Computed values

When a Sn-on-P substitution (SnP) in GaP (charge +1, spin 1, about C3v symmetry, nucleus: P with 4 Ga at 2.34 to 2.38 Å, 3.88 Å from the atom with the most spin, mean of 6 alike) is calculated with HSE06 (remark: the ground state is unsure; the isotropic part lacks core polarization), the isotropic ³¹P hyperfine coupling constant is 19.9 MHz and the ³¹P anisotropic hyperfine coupling constant b (A∥ = a + 2b) is 13.1 MHz. We ran HSE06 on a defect pair of an O-on-P substitution and an O-on-P substitution (OP–OP) in InP (charge +1, spin 1/2, about Cs symmetry, nucleus: P with 4 In at 2.56 Å, 6.53 Å from the atom with the most spin, mean of 2 alike) (remark: this charge is never the stable one; the isotropic part lacks core polarization) and found that its isotropic ³¹P hyperfine coupling constant is 18.9 MHz and its ³¹P anisotropic hyperfine coupling constant b (A∥ = a + 2b) is 3.93 MHz.